Calculated properties

According to r2SCAN+rVV10, H2S3Si2 in P-421c, #114 has a heat of formation of -0.51 eV atom⁻¹.
At the r2SCAN+rVV10 level, C18H28CoN14O2S2 in P-1, #2 shows a heat of formation of -0.12 eV atom⁻¹.
At the r2SCAN+U level, CrGeLiO4 in Imma, #74 shows a heat of formation of -2.24 eV atom⁻¹.
According to r2SCAN+U, FeH2P3O10 in P21/c has a heat of formation of -2.10 eV atom⁻¹.
According to r2SCAN, Cu2F8NaRb in I-4, #82 has a heat of formation of -2.10 eV atom⁻¹.
At the r2SCAN level, AgAuCa2 in Pmc21, #26 shows a heat of formation of -0.58 eV atom⁻¹.
According to r2SCAN, MoScW in Imma, #74 has a heat of formation of 0.06 eV atom⁻¹.
According to r2SCAN+rVV10, PbSe in Cmcm, #63 has a heat of formation of -0.63 eV atom⁻¹. In experiments on PbSe (Fm-3m), the formation enthalpy is -99.6 kJ/mol.
According to r2SCAN, Zr4C3N in R-3m has a heat of formation of -1.28 eV atom⁻¹.
At the r2SCAN+U level, Ba3Fe2ScO8 in P2/c shows a heat of formation of -2.64 eV atom⁻¹.
At the r2SCAN+rVV10 level, Ba4AsCl5 in Immm shows a heat of formation of -2.58 eV atom⁻¹.
According to r2SCAN+U, TlCeW2O8 in C2/c has a heat of formation of -2.52 eV atom⁻¹.
At the r2SCAN level, KLiMnN2 in C2/m, #12 shows a heat of formation of -0.46 eV atom⁻¹.
According to r2SCAN+rVV10, K3PbPu3Se8 in R-3m, #166 has a heat of formation of -1.53 eV atom⁻¹.
According to r2SCAN+U+rVV10, MnSbF2 in R-3m has a heat of formation of -1.89 eV atom⁻¹.
According to r2SCAN+rVV10, Ge2NpSe6Tl3 in C2/m, #12 has a heat of formation of -0.64 eV atom⁻¹.
At the r2SCAN level, B6Co12Tm in R-3m, #166 shows a heat of formation of -0.25 eV atom⁻¹.
At the r2SCAN level, AlB14Ca in Imma, #74 shows a heat of formation of -0.20 eV atom⁻¹.
According to r2SCAN, Au11PtSr in C2/m, #12 has a heat of formation of -0.23 eV atom⁻¹.
At the r2SCAN level, CdRb3Sn4 in Pmmn, #59 shows a heat of formation of -0.28 eV atom⁻¹.
According to r2SCAN, Au3BaCsH6 in R3, #146 has a heat of formation of -0.30 eV atom⁻¹.
According to r2SCAN, GePTa4 in P4/mcc, #124 has a heat of formation of -0.52 eV atom⁻¹.
According to r2SCAN, LiO2RbZn in I-4m2, #119 has a heat of formation of -1.68 eV atom⁻¹.
According to r2SCAN, HfN2Nb in Pbcm, #57 has a heat of formation of -1.57 eV atom⁻¹.
According to r2SCAN, TaPt8Ga2 in C2/m has a heat of formation of -0.55 eV atom⁻¹.
At the r2SCAN level, Cu2Zr3 in P4/mmm, #123 shows a heat of formation of -0.09 eV atom⁻¹.
According to r2SCAN+rVV10, C7H12N6 in P-1, #2 has a heat of formation of -0.04 eV atom⁻¹.
At the r2SCAN level, LiPa3S8U3 in R-3m, #166 shows a heat of formation of -1.78 eV atom⁻¹.
According to r2SCAN, NiSe2Te in R-3m, #166 has a heat of formation of -0.16 eV atom⁻¹.
At the r2SCAN level, AuCu4Y in F-43m, #216 shows a heat of formation of -0.34 eV atom⁻¹.
According to r2SCAN, Al6Ga5La3 in Pmmn, #59 has a heat of formation of -0.52 eV atom⁻¹.
According to r2SCAN, B6RhZr2 in Pbam, #55 has a heat of formation of -0.77 eV atom⁻¹.